Compound & Case & Functional & Remark & Distance from the attacked Si to the molecule's Br [Å] \\
\hline
a-SiCN:H with 39 at.% H (modeled as Si$_{36}$N$_{22}$C$_{28}$H$_{54}$) & reaction Si-H + HBr → Si-Br + H2 of one molecule with one Si-H bond, at one 1.5 Å bond picked for a low transition state, with the attacked Si bonded to 1 H, 1 N and 2 C, and the leaving H to 1 Si, in the product & r2SCAN+rVV10 & the glass is a bond-switching model & 2.28 \\
organosilicate glass (SiCOH) with two methyl groups to three Si (modelled as Si27C18O45H54) & reaction Si-CH3 + HBr → Si-Br + CH4 of one molecule with one Si-CH3 bond, at one 1.85 Å bond picked for a low product, with the attacked Si bonded to 3 O and 1 C, and the leaving C to 3 H and 1 Si at angles of 111°, 111° and 111° to the bond, in the product & r2SCAN+rVV10 & the glass is a bond-switching model & 2.22 \\